Calculated properties

* cubic pyrochlore Cd2Re2O7: r²SCAN+D3 spin moment of Re 0.90 μB